Q: What does r2SCAN give for HfCu2Au2 (R-3m)?
A: The volume per atom is 15.5 Å^3/atom.

Q: What does r2SCAN give for Nb2RhIr9 (P4/mmm)?
A: The ⟨V_Bader⟩(Nb) is 10.9 Å³, the ⟨V_Bader⟩(Rh) is 13.0 Å³ and the ⟨V_Bader⟩(Ir) is 15.6 Å³.

Q: What does r2SCAN+rVV10 give for C38H34N6 (P-1)?
A: The 2p orbital population per C atom (occupied states) is 2.8, the VBM-referenced center of mass of the occupied C 2p partial DOS is -5.49 eV, the 1s orbital population per H atom (occupied states) is 0.6, the VBM-referenced center of mass of the occupied H 1s partial DOS is -6.71 eV, the 2p orbital population per N atom (occupied states) is 3.7 and the VBM-referenced center of mass of the occupied N 2p partial DOS is -5.78 eV.

Q: What does r2SCAN+rVV10 give for Na2CeUSe4 (P2/m)?
A: The shortest U–Se distance is 2.95 Å, the shortest Ce–Se distance is 2.98 Å and the shortest Na–Se distance is 3.03 Å.

Q: What does r2SCAN give for LaNi4Zn2 (I4/mmm)?
A: The electronic density of states at the Fermi level N(E_F) is 0.62 per eV per atom.

Task: estimate the r2SCAN result for LiThPt (P4/nmm).
Answer: average net Bader charge per Li atom 0.84 e, average net Bader charge per Th atom 1.62 e and average net Bader charge per Pt atom -2.46 e

Task: estimate the r2SCAN+rVV10 result for C6H8N2O2 (P21/c).
Answer: modulus of elasticity in shear 7.4 GPa, modulus of elasticity 19.3 GPa, Poisson's ratio 0.31, crystal density 1.56 g/cm³, bulk modulus (K) 15.6 GPa and universal elastic anisotropy index 13

Q: What does r2SCAN give for Mn2Pd8Sb (C2/m)?
A: The ⟨V_Bader⟩(Mn) is 11.1 Å³, the ⟨V_Bader⟩(Pd) is 16.3 Å³ and the ⟨V_Bader⟩(Sb) is 16.9 Å³.

Q: What does r2SCAN+rVV10 give for C7H5IO (P212121)?
A: The I NQCC (absolute value) is 1847 MHz and the highest nuclear quadrupole resonance frequency of iodine is 552 MHz.

Task: estimate the r2SCAN+rVV10 result for K3Sc2USe6 (C2/m).
Answer: average net Bader charge per K atom 0.79 e, average net Bader charge per Sc atom 1.81 e, average net Bader charge per U atom 1.86 e and average net Bader charge per Se atom -1.31 e

Q: What does r2SCAN give for Ca2Ni3CuSi4 (P-4m2)?
A: The V_zz at the Ca nucleus is 1.22 ×10²¹ V/m², the asymmetry parameter of the electric field gradient at Ca is 0.23, the Ca NQCC (absolute value) is 1.20 MHz, the highest nuclear quadrupole resonance frequency of calcium is 0.256 MHz, the V_zz at the Cu nucleus is 1.34 ×10²¹ V/m² and the asymmetry parameter of the electric field gradient at Cu is 0.00.

Q: What does r2SCAN+rVV10 give for CaAuBi2 (I4/mmm)?
A: The formation energy is -0.49 eV/atom.

Task: estimate the r2SCAN+rVV10 result for BaMnSn2Se4 (Cmcm).
Answer: energy above the convex hull 85 meV/atom, cohesive energy 3.93 eV/atom, crystal density 5.47 g/cm³ and formation energy per atom including spin-orbit coupling -0.995 eV/atom

Q: What does r2SCAN+rVV10 give for Ba6AgP2 (P-31m)?
A: The electronic density of states at the Fermi level N(E_F) is 0.57 per eV per atom.

Task: estimate the r2SCAN+rVV10 shifted to the HSE06 gap result for Cs3LaTm2Te6 (C2/m) (remark: 4f levels left out).
Answer: calculated excess of the optical onset over the energy gap 0.75 eV, direct absorption edge (α = 10 μm⁻¹) 2.90 eV, linear absorption coefficient (direct transitions, 589 nm) 0.00 per μm and η_max of an ideal 0.5 μm thick solar cell (direct transitions only) 5.7 %

Q: What does r2SCAN give for Pd5Ga2Al (Pbam)?
A: The volume per atom is 14.4 Å^3/atom.